Simulation summary

Cd3HgTe4 [P3m1] by HSE06@PBE -> theoretical VBM–CBM gap 0.86 eV; vs measured: Cd0.75Hg0.25Te (alloy, F-43m): optical gap 1.15 eV (film, electrodeposited as x = 0.72, annealed at 300 C with Hg loss, optical absorption)
LaAuCdCu [F-43m], at 2 GPa by vdW-DF-cx -> theoretical VBM–CBM gap 0.00 eV
NaMnZn2F7 [Imma] by PBE+U -> a-axis lattice constant 7.246 Å, b 7.392 Å, lattice parameter c 10.47 Å
FeCoPd2 [F-43m], cell parameters taken from FeCoNi2 by DFT (PBE) -> density of states within about 0.2 eV of the Fermi energy 0.886 states/eV per atom, average electron speed at the Fermi level 2.919 10⁵ m/s, spin polarisation near the Fermi level -42.14 %, largest atomic spin magnetic moment 2.738 Bohr magnetons
Ta9Co2S6 [P-62m] by SevenNet-0 (machine-learned potential) -> cell volume per atom 18.1 Å3/atom
ZrSe2 [P-3m1] by SevenNet-l3i5+D3(BJ) (machine-learned potential) -> Voigt–Reuss–Hill shear modulus 20.62 GPa, Young's modulus E in the Hill approximation 52.27 GPa, elastic constant C11 95.45 GPa, elastic constant C12 29.23 GPa, elastic constant C13 16.99 GPa, elastic constant C33 45.93 GPa
orthorhombic BaTiO3 by WC -> theoretical min. direct gap 2.402 eV; vs measured: BaTiO3 (tetragonal, P4mm): smallest direct gap 3.05 eV (single crystal, 298 K, from k^2 extrapolation, optical absorption edge)
In4NPAs2 [Cm], ε_biax = +0.8% in the (001) plane by DFT-LDA -> total energy per atom referenced to zero strain 0.929 meV per atom, average in-plane normal stress (+ tensile, − compressive) 0.769 GPa
Ga2AlP3 [I-4m2], -2.4% biaxial strain in the (001) plane, other dimensions held by PET-MAD-S 1.6 (machine-learned potential) (remark: without LO-TO splitting) -> highest phonon wavenumber at q = 0 (without LO–TO splitting) 471 cm⁻¹
Ta3VS10 [P4mm], on the lattice of Ta3NbS10 by DFT (PBE) -> density of states within about 0.4 eV of the Fermi energy 0.465 states/eV per atom, spin polarisation near the Fermi level 28.61 %, largest atomic spin magnetic moment 1.038 Bohr magnetons
Nb3SnSe2S6, sheet, +3% biaxial strain in its plane by DFT (PBE) -> work function Φ 5.48 eV
Cd2SeTe [R-3m] by r2SCAN meta-GGA -> density of states within about 0.2 eV of the Fermi energy 0.224 states/eV per atom, average electron speed at the Fermi level 4.140 10⁵ m/s
YScO3 [R-3c] by DFT-LDA -> theoretical VBM–CBM gap 3.66 eV; vs measured: YScO3 (phase not stated): band gap 5.8 eV (film, co-sputtered on Ge)
TaS2, isolated sheet by r2SCAN meta-GGA -> work function Φ 5.14 eV
ScIn2GaO6 [R3] by DFT (PBE) -> hole eff. mass (directional harmonic avg.) 2.014 m_e
Ag2CuNbO4 [P-6m2] by MACE-MPA-0 (machine-learned potential) -> lowest zone-center optical phonon frequency (negative if imaginary) -105.1 cm⁻¹